Computed values

Q: What does LAK on r²SCAN+rVV10 geometries give for 2H-WSe$_2$:F (P63/mmc, [F] = 3.2×10²⁰ cm⁻³, 1% of Se sites) (no SOC, bulk layered, periodic neutral dopants at the undoped r2SCAN+rVV10 lattice constants, m site) (remark: not checked against measurements; another form is close in energy, and other methods may prefer it; other states lie between the host-like edges)?
A: The calculated doping-induced band gap change between the host-like band edges is 0.003 eV.

Q: What does LAK on r²SCAN geometries give for MgZnO$_2$ (Pmc2₁) containing 6.6×10²⁰ cm⁻³ Ga dopants on Mg sites (Ga occupancy of 3.12% of the Mg sites) (long-range-ordered alloy, regularly spaced neutral dopants, constrained to the pristine r2SCAN cell, no SO coupling) (remark: the same calculation in HSE06 missed its lab check)?
A: The calculated doping-induced band gap change between the host-like band edges is -0.076 eV.